Simulation summary

compound, symmetry, case, method, remark, result
monoclinic Y3Sc2InN6, "Cm, monoclinic", +1% biaxial strain in the (001) plane, SevenNet-l3i5 (machine-learned potential), -, E_strain 2.806 meV atom⁻¹; average in-plane stress (tensile positive) 3.287 GPa
orthorhombic NbWO4, "Cmmm, orthorhombic", -0.8% biaxial strain in the (100) plane, PET-MAD-S 1.6 (machine-learned potential), -, E_strain 2.645 meV atom⁻¹; average in-plane stress (tensile positive) -4.888 GPa
monoclinic Lu4Ag2LiCuS8, "Cm, monoclinic", -2.25% biaxial strain in the (001) plane, GGA-PBEsol, doubtful, E_strain 8.691 meV atom⁻¹
cubic indium nitride, -, -2% biaxial strain in the (001) plane, PBE+D3(BJ), -, E_strain 5.305 meV atom⁻¹; average in-plane stress (tensile positive) -2.753 GPa
monoclinic ordered Ge0.5Si0.5O2, "P2_1/c, monoclinic", "+1% uniaxial strain along [100], other dimensions held", GGA-PBE, -, "E_strain 1.135 meV atom⁻¹; σ (uniaxial, tension positive) 4.102 GPa"
Sb2SeTe2, -, "2D form, -3% biaxial strain in its plane", GGA-PBEsol, -, E_strain 15.15 meV atom⁻¹; mean in-plane 2D stress (positive = tensile) -2.817 N/m
Ta5NbC2N4, Cm, "+3% uniaxial strain along [001], other dimensions held", r2SCAN meta-GGA, doubtful, E_strain 16.12 meV atom⁻¹
rhombohedral ordered In0.2Ga0.8Sb, "R3m, rhombohedral", -1% uniaxial strain along [0001], PET-OMat-S (machine-learned potential), -, "E_strain 0.772 meV atom⁻¹; σ (uniaxial, tension positive) -0.784 GPa"
orthorhombic W4Mo3, "Fmm2, orthorhombic", -1% biaxial strain in the (001) plane, EAM (force field), -, E_strain 5.274 meV atom⁻¹; average in-plane stress (tensile positive) -5.444 GPa
YSc2N3, C2/m, +3% biaxial strain in the (100) plane, r2SCAN meta-GGA, doubtful, E_strain 29.33 meV atom⁻¹
Zr2GeSiO8, I-4, -1.6% uniaxial strain along [100], GGA-PBE, -, "E_strain 2.400 meV atom⁻¹; σ (uniaxial, tension positive) -4.399 GPa"
hexagonal AgAl4, "P-6m2, hexagonal", +2% biaxial strain in the (11-20) plane, EAM (force field), doubtful: it relaxed to a cell whose proportions differ from the given one's by over 8%, E_strain 4.923 meV atom⁻¹; average in-plane stress (tensile positive) 1.808 GPa
tsumoite (bismuth monotelluride), -, -1.2% biaxial strain in the (0001) plane, GFN1-xTB (tight binding), -, E_strain 1.409 meV atom⁻¹; average in-plane stress (tensile positive) -0.597 GPa
cubic Nb3Sb, "Pm-3n, cubic", "+1.6% uniaxial strain along [001], other dimensions held", GGA-PBE, -, "E_strain 4.302 meV atom⁻¹; σ (uniaxial, tension positive) 4.763 GPa"
MoO3 (molybdenum trioxide), -, "2D form, +2% biaxial strain in its plane", GGA-PBEsol, -, E_strain 6.307 meV atom⁻¹; mean in-plane 2D stress (positive = tensile) 2.982 N/m
CoNi4Si10, I4/m, +4.5% shear strain between [001] and [100], PET-OMat-S (machine-learned potential), -, E_strain 5.068 meV atom⁻¹; τ 2.719 GPa